Simulation summary

Cu2GeTeS2 (Imm2) by r2SCAN+rVV10 => calculated density 5.27 g/cc, energy relative to competing phases 25 meV atom⁻¹, atomization energy per atom 3.79 eV atom⁻¹